First-principles data

When a neutral Ir antisite on the Ti site in intermetallic TiTaIr$_2$Co$_4$ (space group Pmm2) (32-atom simulation cell, with respect to the elemental phases) is calculated with MACE-MPA-0 (machine-learned potential), the formation energy is 2.7 eV.
When a neutral Pt antisite on the Rh site in rhodium platinum germanide (RhPtGe) (space group F$\bar{4}$3m) (24-atom simulation cell, with respect to the elemental phases) is calculated with r2SCAN+rVV10+SOC, the formation energy is 0.2 eV.
When a neutral Te interstitial in CsTe2O6 (space group Fd-3m) (36-atom cell, from the pure elements) is calculated with r²SCAN (remark: doubtful), the formation energy is 2.8 eV.
We ran PET-OMat-S (machine-learned potential) on a neutral missing Ge atom in Sr$_5$Ge$_2$Si (space group I4/mcm) (32-atom simulation cell, with respect to the elemental phases) and found that its formation energy is 1.8 eV.
We ran MS1 on a neutral Ti antisite on the Hf site in hafnium titanium nitride (HfTiN$_2$) (space group P6$_3$/mmc) (32-atom simulation cell, with respect to the elemental phases) (remark: doubtful: it includes the strain energy of another functional's geometry) and found that its formation energy is 0.2 eV.
When a neutral missing Cd atom (site 2 of 2) in cadmium zinc telluride (Cd$_4$ZnTe$_5$) (space group I$\bar{4}$m2) (30-atom simulation cell, with respect to the elemental phases) is calculated with MACE-MPA-0+D3(BJ) (machine-learned potential), the formation energy is 1.7 eV.
We ran PBEsol on a neutral missing Sb atom (site 2 of 2) in Sc$_4$AsSb$_2$Bi (space group P2/m) (32-atom simulation cell, with respect to the elemental phases) and found that its formation energy is 2.9 eV.
We ran r²SCAN on a neutral missing Sc atom (3-fold site) in intermetallic Sc$_5$Ir$_3$ (space group P6$_3$/mcm) (32-atom cell, Sc-rich growth conditions) and found that its formation energy is 3.3 eV.
When a neutral missing As atom in InB$_3$P$_2$As$_2$ (space group Amm2) (72-atom simulation cell, with respect to the elemental phases) is calculated with LDA (remark: doubtful: it includes the strain energy of another functional's geometry), the formation energy is -0.1 eV.
We ran LDA on neutral O at an interstitial site in intermetallic MgScZr (space group P4/nmm) (24-atom simulation cell, with respect to the elemental phases) (remark: doubtful: it includes the strain energy of another functional's geometry) and found that its formation energy is -6.4 eV.
We ran r²SCAN on a neutral missing Ga atom in intermetallic Ca$_2$LaCu$_4$Ga$_2$ (space group C2/m) (27-atom simulation cell, with respect to the elemental phases) and found that its formation energy is 2.3 eV.
When a neutral Se-on-S antisite defect (site 2 of 3) in GaAsS₃Se (space group P1, triclinic) (36-atom cell, μi = μi(pure element)) is calculated with WC (remark: doubtful: it includes the strain energy of another functional's geometry), the formation energy is 0.2 eV.
When a neutral missing O atom (site 4 of 4) in yttrium lutetium niobium oxide (YLuNb$_2$O$_8$) (space group P2) (24-atom simulation cell, with respect to the elemental phases) is calculated with HSE06 (remark: doubtful: it includes the strain energy of another functional's geometry), the formation energy is 6.4 eV.
We ran HSE06 on a neutral Ca-on-Sr antisite in SrCaPd4In2 (space group P-6m2) (32-atom cell, from the pure elements) (remark: doubtful: it includes the strain energy of another functional's geometry) and found that its formation energy is 0.0 eV.
We ran PET-OMat-S (machine-learned potential) on neutral C at an interstitial site in intermetallic ZnIr$_2$Sn$_2$ (space group P$\bar{3}$m1) (30-atom simulation cell, with respect to the elemental phases) and found that its formation energy is 2.9 eV.
We ran TM on a neutral Sn interstitial in SnGe2SiSe8 (space group P-4) (48-atom cell, from the pure elements) (remark: doubtful: it includes the strain energy of another functional's geometry) and found that its formation energy is 0.4 eV.
We ran PET-MAD-S 1.6 (machine-learned potential) on a neutral missing Hf atom in hafnium zirconium niobium sulfide (Hf$_2$Zr$_2$NbS$_{10}$) (space group P$\bar{3}$m1) (45-atom simulation cell, with respect to the elemental phases) (remark: doubtful: it includes the strain energy of another functional's geometry) and found that its formation energy is 7.6 eV.
When a neutral Zn-on-Ni antisite (site 2 of 2) in Ni6ZnSn (space group P-6m2) (24-atom cell, from the pure elements) is calculated with PET-OMat-S (machine-learned potential), the formation energy is -0.1 eV.
We ran HSE06 on a neutral Ta-on-Mo antisite (site 2 of 3) in TaNb2Mo3 (space group Pmma) (24-atom cell, from the pure elements) (remark: doubtful: it includes the strain energy of another functional's geometry) and found that its formation energy is 0.0 eV.
We ran LDA on a neutral missing Se atom in palladium tin selenide (Pd$_2$SnSe$_3$) (space group P$\bar{3}$) (36-atom simulation cell, with respect to the elemental phases) (remark: doubtful: it includes the strain energy of another functional's geometry) and found that its formation energy is 1.8 eV.
We ran MACE-MPA-0 (machine-learned potential) on a neutral missing Ni atom in intermetallic Ru$_3$CoNi$_2$Al$_6$ (space group I4/mmm) (24-atom simulation cell, with respect to the elemental phases) and found that its formation energy is 1.6 eV.
When a neutral Ga-on-Cu antisite in Ni3Cu2Ga (space group Cmmm) (36-atom cell, from the pure elements) is calculated with r2SCAN+rVV10, the formation energy is -1.1 eV.
We ran PBEsol on a neutral vanadium-on-Nb antisite defect (site 2 of 2) in Nb₂WVS₈ (space group Pmm2, orthorhombic) (24-atom cell, μi = μi(pure element)) (remark: doubtful: it includes the strain energy of another functional's geometry) and found that its formation energy is 0.5 eV.
We ran r2SCAN-L on a neutral Li interstitial in Na2Te3Mo3O16 (space group C2) (24-atom cell, from the pure elements) (remark: doubtful: it includes the strain energy of another functional's geometry) and found that its formation energy is -1.6 eV.
We ran MS0 on a neutral Ag vacancy in Co2AgAl4 (space group R-3m) (28-atom cell, from the pure elements) (remark: doubtful: it includes the strain energy of another functional's geometry) and found that its formation energy is 0.8 eV.
We ran vdW-DF3-opt2 on a neutral C interstitial in Ag5Al7 (space group Pm) (24-atom cell, Al-rich) (remark: doubtful: it includes the strain energy of another functional's geometry) and found that its formation energy is 1.4 eV.
We ran r²SCAN on a neutral F vacancy in CaH2F4 (space group Fddd) (28-atom cell, from the pure elements) and found that its formation energy is 6.5 eV.
We ran r²SCAN on a neutral missing Sn atom (site 2 of 3) in Pb$_3$Sn$_3$SSe$_5$ (space group P3m1) (36-atom simulation cell, with respect to the elemental phases) and found that its formation energy is 0.9 eV.
We ran vdW-DF3-opt1 on neutral interstitial Ta in calcium tantalum nitride (Ca$_3$TaN$_3$) (space group Cmcm) (28-atom simulation cell, with respect to the elemental phases) (remark: doubtful: it includes the strain energy of another functional's geometry) and found that its formation energy is 4.9 eV.
When a neutral missing Sn atom (4-fold site) in intermetallic TiSn$_2$ (space group Fddd) (36-atom cell, Ti-rich growth conditions) is calculated with MACE-MPA-0 (machine-learned potential), the formation energy is 1.5 eV.
We ran r2SCAN+D3(BJ)-ATM on a neutral missing Pt atom (next to 4 Ag and 8 Pt) in intermetallic Pt$_3$Ag$_5$ (space group P4/mmm) (32-atom cell, Pt-rich growth conditions) (remark: doubtful) and found that its formation energy is 0.9 eV.
When neutral interstitial Te in La$_8$PtAs$_3$Te$_4$ (space group R$\bar{3}$m) (32-atom simulation cell, with respect to the elemental phases) is calculated with SCAN (remark: doubtful: it includes the strain energy of another functional's geometry), the formation energy is -1.3 eV.